First-principles data

HfZr2B6 (P-31m)
functional: HISS
electronic density of states near the Fermi level (within about 0.4 eV): 0.081 states/eV per atom

NbGaF6 (Fm-3m), (001) slab, t_film = 4.5 Å
functional: hybrid DFT (HSE06)
electron affinity χ: 3.78 eV

HgZnTe2 (Pmn21), tellurium-site bismuth (next to 3 Hg and 1 Zn), 1 out of 16
functional: hybrid DFT (HSE06)
remark: doubtful: it includes the strain energy of another functional's geometry
substitution energy: 1.80 eV

Al2Ge2O7 (P21/m), germanium-site indium (site 1 of 2), 1 out of 8
functional: DFT (LDA)
remark: doubtful
computed largest gap near EF: 2.217 eV